First-principles data

compound; symmetry; system; functional; remark; result
monoclinic C₁₀H₆Tl₂F₄N₄; C2/m; P = 3 GPa; GLLB-SC; -; electron effective mass 1.67 m_e
orthorhombic C₂H₃N₅O₂; P2₁2₁2₁; -; r2SCAN+D3(BJ); doubtful; hole mass (harmonic mean over directions) 5.578 m_e
tetragonal PdTa; P4/nmm; -; PBEsol; -; formation energy -0.37 eV/atom
rhombohedral MoTi₅CrN₇; R3m; -; PET-OMat-S (machine-learned potential); without LO-TO splitting; highest zone-center phonon 569 cm-1
tetragonal Rh₅Co₃; P4/mmm; -; PBEsol; -; "density of states within about 0.2 eV of the Fermi level 1.543 states/eV per atom; spin polarisation near the Fermi level 0.57 %; largest spin moment on one atom 1.431 μB"
monoclinic Pt₁₀Pd₄CoFe; C2/m; -; r2SCAN; -; formation energy -0.07 eV/atom
orthorhombic PdRb₂S₂; Cmc2₁; -; PBEsol; -; electron effective mass 0.75 m_e
orthorhombic Al₃Pd₅; Cmmm; -; r2SCAN; -; volume 14.3 Å³/atom